r²SCAN gives the H-Zr pair (H_i–Zr_Si) in α-quartz SiO2 (charge +1, atom: O with 1 H at 0.99 Å, 1 Si at 1.70 Å and 1 Zr at 2.13 Å, 1.0 Å from the defect) a ground-state Bader charge of O of -1.47 e and a defect-induced change in the Bader charge on oxygen of 0.15 e.